| Crystal | Symmetry | Case | Functional | Result |
|---|---|---|---|---|
| K7GaSbP | C2/m | - | DFT (r2SCAN) | bulk modulus B_0 5 GPa |
| ordered Mg0.5Cd0.5SnO3 | No. 146 | temperature: 300, bands: hse06, carriers: electrons, doping: 19 | AMSET (r2SCAN's bands fitted to HSE06's, with spin-orbit coupling) | n-type carrier mobility at 300 K computed with AMSET 197 cm2/V·s; μ_e (AMSET, 300 K, second-best axis) 206 cm2/V·s; POP share of the total electron scattering rate at 300 K (pure crystal) 95 %; polar optical phonon scattering rate of electrons in the pure crystal at 300 K 30.8 per ps; electron mobility at n = 10¹⁹ cm⁻³ and 300 K (AMSET) 146 cm2/V·s; AMSET n-type conductivity at 300 K for n = 10¹⁹ cm⁻³ 233 S/cm |